DFT results

LiF [Fm$\bar{3}$m], under (110)[1$\bar{1}$0] shear, all other stress components relaxed | DFT-PBEsol (remark: not checked against measurements; in r2SCAN an instability sets in before the peak) | engineering shear strain γ$_{m}$ corresponding to the stress maximum 24.5 %